First-principles data

S substituting for Cu at the coincidence interface of Al-terminated θ-CuAl2(001) with Ti(0001), most favourable solute site, one atom per 1.08 nm² of interface, 3:15 surface-cell matching, twisted by 15°, Ti lattice strained 0.1% and -3.6% by r2SCAN meta-GGA (remark: an idealized interface, with no sites tried inside the Ti; the partner has distorted; the host has moments that may be an artifact; the interface was relaxed in a higher electronic state) => shortest S–Ti interatomic distance involving the solute 2.36 Å, shortest S–Al interatomic distance involving the solute 2.52 Å, shortest S–Cu interatomic distance involving the solute 3.21 Å, m_Hirshfeld of the S solute 0.00 μB, V_Vor(S solute) 16.2 Å^3